Simulation summary

r2SCAN+D3(BJ)-ATM+SOC run on Mg2Zn3S4Se [Cm, no. 8], (010) face, 7.8 Å thick film (remark: doubtful: it includes the strain energy of another functional's geometry) finished: surface energy = 0.66 J/m²
AM05 run on Ti3Ru2Sn3 [P-62m, no. 189], (10-10) face, 6.3 Å thick film (remark: doubtful: it includes the strain energy of another functional's geometry) finished: surface energy = 1.96 J/m²
r2SCAN+SOC run on ordered Mg0.2Zn0.8Zr [P4/mmm, no. 123], (101) face, 9.7 Å thick film (remark: doubtful: it includes the strain energy of another functional's geometry) finished: surface energy = 1.80 J/m²
HSE06 run on Ni6SbTe2 [I4mm, no. 107], (100) face, 7.5 Å thick film (remark: doubtful: it includes the strain energy of another functional's geometry) finished: surface energy = 1.07 J/m²
HSE06 run on LiSrZnF6 [P312, no. 149], (11-20) face, 5.1 Å thick film (remark: doubtful: it includes the strain energy of another functional's geometry) finished: surface energy = 0.31 J/m²
MEAM (force field) run on VPd [P4/nmm], (100) surface, 18.3 Å film finished: surface energy = 2.36 J/m²
HSE06 run on CoPtPdNi [I-4m2], (100) surface, 3.8 Å film (remark: doubtful: it includes the strain energy of another functional's geometry) finished: surface energy = 1.73 J/m²
r²SCAN run on Zr2N2O [C2/m, no. 12], (001) face, 12.2 Å thick film finished: surface energy = 0.94 J/m²
r²SCAN run on Fe3Ir [Pmmn, no. 59], (100) face, 6.0 Å thick film (remark: doubtful) finished: surface energy = 2.14 J/m²
r²SCAN run on YInBi2 [P4/mmm, no. 123], (110) face, 8.8 Å thick film finished: surface energy = 0.48 J/m²
r²SCAN run on Ni5Ge [Cmme, no. 67], (110) face, 4.0 Å thick film finished: surface energy = 1.80 J/m²
GGA-PBEsol run on Li4SrAs2 [R-3m, no. 166], (11-20) face, 10.9 Å thick film finished: surface energy = 0.86 J/m²